According to optB88-vdW, monoclinic InGeSb (space group Cm) (cell parameters taken from InGeBi) has a density of electronic states g(E) within roughly 0.2 eV on either side of the Fermi level of 0.576 states/eV per atom and a mean Fermi velocity ⟨v_F⟩ of 8.569 10⁵ m/s.